First-principles data

Q: What does DFT-PBEsol give for Hg₄CdSe₂Te₃ [Imm2] (remark: without LO-TO splitting)?
A: The highest Γ-point phonon frequency is 171 1/cm.

Task: estimate the SevenNet-l3i5 (machine-learned potential) result for TaMo₅ [Cmmm] (remark: without LO-TO splitting).
Answer: highest Γ-point phonon frequency 214 1/cm

Task: estimate the DFT-PBEsol result for TaRu₃Al₂ [Cmmm].
Answer: D(E) averaged from about 0.2 eV below to about 0.2 eV above EF 0.349 states/eV per atom, isotropic shear modulus μ (Hill approximation) 121.2 GPa, VRH-averaged elastic modulus E 311.6 GPa, ħω_p (directional average) 4.363 eV, mean ρ0 × λ over crystal directions 15.76 10⁻¹⁶ Ω m² and Hill-averaged Poisson ratio 0.285

Q: What does GAM give for ZrCuIn [F4̄3m]?
A: The bulk modulus B0 is 81 GPa.

Task: estimate the DFT-HSE06 result for Ag2HfWO6 [R-3].
Answer: CBM effective mass 0.51 m₀

Q: What does r2SCAN+SOC give for LiAgGa2Te4 [I-4]?
A: The directional harmonic mean hole mass ⟨1/mh*⟩⁻¹ is 0.250 m₀.

Task: estimate the rVV10 result for ZrVSe₂Te₂ [P2/m].
Answer: V/N 26.3 Å3/atom

Task: estimate the DFT-HSE06 result for La₃LuO₆ [P3m1] (at 15 GPa).
Answer: calculated Eg 5.38 eV